Calculated properties

crystal & space group & theory & formation energy from the elements [eV/atom] \\
\hline
tetragonal Pt4Ge & No. 115 & r2SCAN meta-GGA & -0.11 \\
MgCoTe3 & P21 & r²SCAN+rVV10 & -0.41 \\
monoclinic Al6O8(O2) & No. 12 & r2SCAN meta-GGA & -2.86 \\
monoclinic Y7Ge & No. 12 & r2SCAN meta-GGA & -0.26 \\